DFT results

tetragonal W$_2$GaSi$_3$ (space group P4mm, tetragonal), neutral W vacancy (VW) (next to 4 Ga and 6 Si), 24-atom cell
functional: DFT (PBEsol)
near-Fermi-level density of states (DOS, window half-width ≈ 0.4 eV): 0.399 states/eV per atom

trigonal Au$_4$AgCu$_2$Sn$_5$ (space group P3m1, trigonal)
functional: optPBE-vdW
near-Fermi-level density of states (DOS, window half-width ≈ 0.4 eV): 0.389 states/eV per atom

hexagonal Pd$_2$Ag$_7$ (space group P$\bar{6}$2m, hexagonal), Cd replacing Ag (CdAg) (13-fold site), 1 in 21
functional: SOGGA
near-Fermi-level density of states (DOS, window half-width ≈ 0.4 eV): 0.331 states/eV per atom

tetragonal titanium trialuminide (TiAl$_3$) (space group I4/mmm, tetragonal), Nb replacing Ti (NbTi) (site 2 of 2), 25% Nb
functional: optPBE-vdW
near-Fermi-level density of states (DOS, window half-width ≈ 0.4 eV): 0.333 states/eV per atom